Simulation summary

Compound, Space group, Theory, Remark, Result
Pd₂Nb, Immm, r2SCAN + Boltzmann transport, this method missed its lab check, "electrical resistivity due to phonon scattering at 373 K, current along a 12.7 uOhm cm; electrical resistivity due to phonon scattering at 373 K, current along b 13.5 uOhm cm; phonon-limited electrical resistivity along c at 373 K 26.4 uOhm cm; direction-averaged phonon-limited resistivity at 373 K 15.7 uOhm cm"
CrB-type CaSi, -, PBEsol + Boltzmann transport, the same calculation in r2SCAN missed its lab check, "electrical resistivity due to phonon scattering at 373 K, current along a 47.3 uOhm cm; electrical resistivity due to phonon scattering at 373 K, current along b 71.4 uOhm cm; phonon-limited electrical resistivity along c at 373 K 26.5 uOhm cm; direction-averaged phonon-limited resistivity at 373 K 41.2 uOhm cm"
Ag₂CaGe₂, I4/mmm, RPBE + Boltzmann transport, the same calculation in r2SCAN missed its lab check, "electrical resistivity due to phonon scattering at 373 K, current along a 23.2 uOhm cm; phonon-limited electrical resistivity along c at 373 K 11.5 uOhm cm; direction-averaged phonon-limited resistivity at 373 K 17.4 uOhm cm"
ThCr2Si2-type Co₂ScSi₂, -, PBEsol + Boltzmann transport, the same calculation in r2SCAN missed its lab check, "electrical resistivity due to phonon scattering at 373 K, current along a 29.1 uOhm cm; phonon-limited electrical resistivity along c at 373 K 13.6 uOhm cm; direction-averaged phonon-limited resistivity at 373 K 21.1 uOhm cm"
ZrSi₂, Cmcm, RPBE + Boltzmann transport, the same calculation in r2SCAN missed its lab check, "electrical resistivity due to phonon scattering at 373 K, current along a 20.6 uOhm cm; electrical resistivity due to phonon scattering at 373 K, current along b 49.9 uOhm cm; phonon-limited electrical resistivity along c at 373 K 17.3 uOhm cm; direction-averaged phonon-limited resistivity at 373 K 23.7 uOhm cm"
Mo₃B₂, P4/mbm, RPBE + Boltzmann transport, the same calculation in r2SCAN missed its lab check, "electrical resistivity due to phonon scattering at 373 K, current along a 26.9 uOhm cm; phonon-limited electrical resistivity along c at 373 K 41.8 uOhm cm; direction-averaged phonon-limited resistivity at 373 K 30.5 uOhm cm"
Ni₃SrGe₂, P6₃/mmc, RPBE + Boltzmann transport, the same calculation in r2SCAN missed its lab check, "electrical resistivity due to phonon scattering at 373 K, current along a 12.9 uOhm cm; phonon-limited electrical resistivity along c at 373 K 259 uOhm cm; direction-averaged phonon-limited resistivity at 373 K 18.9 uOhm cm"
Ag₅Ba, P6/mmm, RPBE + Boltzmann transport, the same calculation in r2SCAN missed its lab check, "electrical resistivity due to phonon scattering at 373 K, current along a 43.4 uOhm cm; phonon-limited electrical resistivity along c at 373 K 14.1 uOhm cm; direction-averaged phonon-limited resistivity at 373 K 25.6 uOhm cm"
ZnCdPt₂, P4/mmm, r2SCAN+SOC + Boltzmann transport, the same calculation in r2SCAN missed its lab check, "electrical resistivity due to phonon scattering at 373 K, current along a 5.54 uOhm cm; phonon-limited electrical resistivity along c at 373 K 4.01 uOhm cm; direction-averaged phonon-limited resistivity at 373 K 4.91 uOhm cm"
β-WB, Cmcm, PBEsol + Boltzmann transport, the same calculation in r2SCAN missed its lab check, "electrical resistivity due to phonon scattering at 373 K, current along a 21.0 uOhm cm; electrical resistivity due to phonon scattering at 373 K, current along b 16.1 uOhm cm; phonon-limited electrical resistivity along c at 373 K 15.2 uOhm cm; direction-averaged phonon-limited resistivity at 373 K 17.1 uOhm cm"
InCuPt₂, P4/mmm, r2SCAN + Boltzmann transport, this method missed its lab check, "electrical resistivity due to phonon scattering at 373 K, current along a 11.3 uOhm cm; phonon-limited electrical resistivity along c at 373 K 6.66 uOhm cm; direction-averaged phonon-limited resistivity at 373 K 9.15 uOhm cm"
PdLa, Cmcm, RPBE + Boltzmann transport, the same calculation in r2SCAN missed its lab check, "electrical resistivity due to phonon scattering at 373 K, current along a 27.3 uOhm cm; electrical resistivity due to phonon scattering at 373 K, current along b 33.9 uOhm cm; phonon-limited electrical resistivity along c at 373 K 19.6 uOhm cm; direction-averaged phonon-limited resistivity at 373 K 25.6 uOhm cm"